According to HSE06, a slab model of the (10-11) surface of Pt2PdIn4 (thickness ≈ 7 Å, indices referred to the ordered cell) has a WF of 4.20 eV.
At the rev-vdW-DF2 level, a free-standing 2D crystal of Ta7Se12 (space group C2/m) (2L) shows a WF of 5.44 eV.